DFT results

According to HSE06 ΔSCF on r2SCAN geometries, a Ga atom (neighbours O at 1.88, 1.90, 1.93 and 1.99 Å; H at 1.67 Å; nearest metal Zn at 2.93 Å; 1.67 Å from the defect) at interstitial H (charge -1; as H on metal; nearest metals Ga at 1.7 Å, Ga at 2.0 Å, Zn at 2.9 Å, Ga at 2.9 Å and Ga at 3.4 Å) in low-density a-InGaZnO4 (ρ = 5.53 g/cm³) (remark: not checked against measurements; a learned potential made the glass; usually not the lowest form at this charge; includes a lasting rearrangement of the glass; without the cell's charged background, about 0.2 eV higher per unit of positive charge) has an E_B(Ga 2p) − ⟨E_B(Ga 2p, defect-free film)⟩ of -0.24 eV.